At the optB88-vdW//rev-vdW-DF2 level, the reaction BHF2* → BF2* + H* on Mo(111) (remark: the same calculation in rev-vdW-DF2 missed its lab check; no saddle was found on the path) shows an energy of the proposed path's top above the adsorbed reactant of 0.18 eV and an energy of the proposed path's top relative to the gas-phase reactant of -1.01 eV.

According to scalar-relativistic r2SCAN, a pair of neutral P and Br atoms in vacuum (lowest state found, φ defined by V(r) = (Z_1Z_2e²/4πε_0r)φ(r)) (remark: not checked against measurements) has a screening function (0.5 Å apart) of 0.0707, a screening function (0.6 Å apart) of 0.0475, a screening function (0.7 Å apart) of 0.0328, a screening function (0.8 Å apart) of 0.0237, a screening function (0.9 Å apart) of 0.0176 and a screening function (1 Å apart) of 0.0132.

At the transition-state theory on optB88-vdW//r2SCAN+rVV10 level, the reaction O-H* + MoO2Cl2 → O-MoO2Cl* + HCl at a full inhibitor layer of bis(dimethylamino)dimethylsilane (bound by SiMe2(NMe2)2 + H* → SiC4H12N* + C2H7N; 1.8 per nm²) on amorphous Al2O3 with 7.2 OH per nm² (1.11 nm² cell, gas at 10 Pa) (remark: not checked against measurements; one patch of a glass that a learned potential made; the slab has a lower form; with estimated vibrations) shows a log10 of the net rate per site in s⁻¹, ignoring competing reactions (250 °C) of 2.6, a log10 of the net rate per site in s⁻¹, ignoring competing reactions (400 °C) of 2.2 and a log10 of the net rate per site in s⁻¹, ignoring competing reactions (550 °C) of 1.7.

At the rev-vdW-DF2//r2SCAN+rVV10 level, the etch step *PtF2 + *F → PtF3(g) (the Pt is an adatom, and takes F from the terrace) on Pt(111) with 3.7 F per nm² on its terrace (1.07 nm² cell) (remark: not checked against measurements; its electronic state is in doubt; the open-shell product is less sure) shows an overall barrier (largest rise from any state to a later one, desorption included) of 3.14 eV.

According to CCSD(T)//ωB97X-D3(BJ), the gas-phase dissociative ionization e⁻ + SiHMe2 → SiHMe + CH3⁺ + 2 e⁻ (remark: not checked against measurements) has a thermochemical threshold energy at 0 K of 12.50 eV.

At the harmonic transition-state theory on optB88-vdW//rev-vdW-DF2 level, the dissociation step *SiFN(CH₃)₂ → *N(CH₃)₂ + *SiF on the (111) facet of NiSi terminated by both Ni and Si (remark: the same calculation in rev-vdW-DF2 missed its lab check on barriers) shows a log10 of the backward rate constant in s⁻¹ (300 °C, per site at unit coverages) of 5.0.

At the ωB97M-V//ωB97X-D3(BJ) level, the gas-phase ligand exchange Ru(EtCp)2 + AlCl3 → Ru(EtCp)Cl + Al(EtCp)Cl2 (remark: not checked against measurements) shows a transition-state enthalpy at 298 K (relative to the separated reactants, singlet path, step 1 of 2) of 45.3 kJ/mol.

At the B2GP-PLYP-D3(BJ)//ωB97X-D3(BJ) level, the gas-phase reaction e + MoCl₄(OH) → OH⁺ + MoCl₄ + 2e (remark: not checked against measurements) shows a thermochemical threshold energy at 0 K of 15.55 eV.

According to r²SCAN, antimony-doped Hf₀.₅Zr₀.₅O₂, monoclinic P21/c polymorph, 18.8% cation-site substitution, 4.69% of O sites vacant as compensation (fully relaxed, single Hf₁₃Zr₁₃Sb₆O₆₁ SQS) (remark: not checked against measurements) has a mean optical permittivity of 4.96.

At the GGA-PBEsol level, lutetium and niobium co-doped ZrO₂, antipolar orthorhombic phase (Pbca), at 6.25% and 6.25% of cation sites, respectively (fully relaxed, single Zr₂₈Lu₂Nb₂O₆₄ SQS) (remark: not checked against measurements) shows an energy relative to the polar Pca21 phase of -10.5 meV per formula unit.

At the r2SCAN+SOC + Boltzmann transport with a constant relaxation time level, PtCd [P4/mmm] (r2SCAN structure) (remark: the same calculation in r2SCAN missed its lab check on Hall coefficients for a constant mean free path; the mean Hall coefficient's sign depends on the scattering that is assumed) shows an ordinary weak-field Hall coefficient at 295 K (negative if electron-like) (field along a) of -0.434 ×10⁻¹⁰ m³/C, an ordinary weak-field Hall coefficient at 295 K (negative if electron-like) (field along c) of 1.44 ×10⁻¹⁰ m³/C and an ordinary weak-field Hall coefficient at 295 K (negative if electron-like) (averaged over directions) of 0.189 ×10⁻¹⁰ m³/C.

According to HSE06-D3(BJ)//r2SCAN+rVV10, the reaction Hf* + 4 F* + SiH4(g) → HfHF3(g) + SiH3F(g) at the added Hf atom (originally bonded to 6 F) on (100) HfF₄ with one additional HfF₄ unit (surface unit cell of 1.52 nm²) (remark: r2SCAN+rVV10 missed its lab check on which materials etch) has an overall reaction energy per atom removed of 2.65 eV.